First-principles data

1. beryllium cadmium selenide (BeCdSe2) [I-42d]: SOGGA compression modulus 66 GPa